First-principles data

When the gas-phase reaction V(CF3)Cl3 → VCl3 + CF3 is calculated with PBE0-D3(BJ), the DH_298 (bond dissociation enthalpy) is 138.9 kJ mol⁻¹ and the ΔS of reaction at T = 298 K and p = 1 bar is 173 J/(mol K). When the gas-phase reaction AuMe3(SMe2) → AuMe3 + Me2S is calculated with CCSD(T)//PBE0-D3(BJ), the DH_298 (bond dissociation enthalpy) is 116.9 kJ mol⁻¹. When the gas-phase reaction TaCl4(OH) → TaCl3(OH) + Cl is calculated with ωB97M(2)//PBE0-D3(BJ), the DH_298 (bond dissociation enthalpy) is 372.8 kJ mol⁻¹. We ran CCSD(T)//PBE0-D3(BJ) on the gas-phase reaction In(allyl)Me2 → InMe2 + allyl (remark: not checked against measurements; the program warned about an electronic state) and found that its DH_298 (bond dissociation enthalpy) is 208.6 kJ mol⁻¹.